Q: What does r2SCAN + Landauer transport give for the N-terminated rock-salt TaN(111) / hcp Ru(0001) junction (from bottom to top, interface supercell of 3:4 surface cells, strain no more than 0.2%, close-packed rows 30° off those of the crystal before) (remark: this method missed its lab check on sharp joins of pure metals; an idealized interface; a layer is distorted or partly rebuilt)?
A: The RA is 6.61 fΩ m², the average interface reflection coefficient for electrons coming from the TaN below is 91.7 %, the electron reflection coefficient R (mean), top Ru side incidence is 91.7 % and the Landauer conductance per unit area is 0.1388 ×10¹⁵ S/m².

Q: What does LC-ωPBE-D3(BJ)/SMD//B3LYP-D4 give for Si-Cl scission by HF<sub>2</sub>⁻ (aq., Si(SiH<sub>3</sub>)<sub>3</sub>-Cl cluster for post-halogen-etch Si) (microsolvated by 2 extra waters, 1 mol/L etchant, associative route) (remark: this method missed its lab check; in ωB97M-V/SMD it lies below a neighboring minimum, so is no barrier from that side)?
A: The G(TS1) − G(separated reactants) for Si–F formation at 25 °C is 24.2 kJ/mol.

Q: What does LAK on r2SCAN geometries give for a Ga atom (bonded to 5 O at 1.85 to 2.10 Å) in indium gallium oxide (amorphous, 1 In per 1 Ga) (undefected host, quenched structure no. 7) (remark: such values missed their lab check; a learned potential made the glass)?
A: The nuclear quadrupole coupling constant C_Q of ⁷¹Ga is -18.1 MHz.

Q: What does r2SCAN ΔSCF on HSE06 geometries give for an O atom (bonded to 3 Al at 1.77 to 1.83 Å; 2.3 Å from the defect's centre; 3.7 Å into the amorphous Al2O3 from the interface) at an O vacancy (charge 0; 3.1 Å into the amorphous Al2O3 from the interface) in a stack of HfO<sub>2</sub> on Al<sub>2</sub>O<sub>3</sub> (both amorphous) (remark: atoms' shifts narrowly missed their lab check; one small model of the interface)?
A: The change in the same atom's O 1s binding energy on introducing the defect is 0.00 eV.

Q: What does optB86b-vdW give for a two-layer MoSSe stack with atomic planes Se, Mo, S, S, Mo, Se from bottom to top, under interlayer sliding from AbA BcB into AbA CaC stacking (layers pressed together at 8 GPa, registry given from bottom to top, anions as capital letters) (remark: not checked against measurements)?
A: The cell parameter a (kept at the isolated-layer value) is 3.225 Å, the Δ(V<sub>vac</sub>,top − V<sub>vac</sub>,bottom) is 312.6 mV, the switchable 2D polarization (half the absolute change in out-of-plane dipole moment per unit area) is 1.384 pC/m, the C11 component of the monolayer's 2D stiffness tensor is 127.1 N/m and the C12 component of the monolayer's 2D stiffness tensor is 28.4 N/m.

Task: estimate the LAK ΔSCF on r2SCAN geometries result for an O atom (of a hydroxyl; neighbours Ga at 1.87 Å (which has 4 O), Zn at 2.03 Å (4 O); H at 0.976 Å; 0.98 Å from the defect) at interstitial H (charge -1; as a hydroxyl; nearest metals Ga at 2.3 Å, Zn at 2.4 Å, Ga at 2.6 Å, Ga at 2.7 Å and Zn at 2.8 Å) in gallium zinc oxide (amorphous, 1 Ga per 2 Zn) (remark: a learned potential made the glass; it may ionize in a larger cell; metals trap two of the electrons, and in HSE06 such forms are almost never as stable as charge +1; without the cell's charged background, about 0.2 eV higher per unit of positive charge).
Answer: O 1s binding energy relative to the average for oxygen in the defect-free film 1.32 eV

Q: What does RPBE on rescaled rev-vdW-DF2 geometries give for Sc substituted for one Ta atom 3.7 Å beneath the N-terminated (10-11) surface of ε-TaN (remark: the same calculation in rev-vdW-DF2 missed its lab check on pure metals)?
A: The reaction energy ΔE for host + Sc(s) → Sc-substituted host + Ta(s) is -1.18 eV.

Q: What does r2SCAN+rVV10 give for the ligand transfer O* + PCl3 → O-PCl2* + Cl*, which hands Cl to a top Ti atom (originally bonded to 5 O) on bare rutile TiO2(110) (1.15 nm² cell) (remark: its electronic state is in doubt; other bonds change too; sensitive to the slab's thickness; the saddle covers only a later part of the step)?
A: The difference in zero-point vibrational energy between the transition state and the separated reactants is 0.08 eV.